ScTi3N4 (Pm-3m, No. 221), In substituting for Ti (In(Ti)), substitution level 1/12 by revPBE → electronic DOS in a window of about ±0.4 eV centered on the Fermi energy 0.373 states/eV per atom
VNbC2 (R-3m, No. 166) by DFT-PBEsol → electronic DOS in a window of about ±0.4 eV centered on the Fermi energy 0.443 states/eV per atom